crystal  space group  system  theory  result
Bi$_2$Te$_3$ (bismuth(III) telluride)  -  atomically thin sheet, biaxially strained in plane by -1%  GGA-PBE  calculated E$_g$ 1.03 eV
In$_6$N$_2$As$_3$Sb  P3m1  -2% uniaxial strain parallel to [11-20]  PET-OMat-S (machine-learned potential)  energy relative to the unstrained structure 1.584 meV per atom; uniaxial stress (tension positive) -0.959 GPa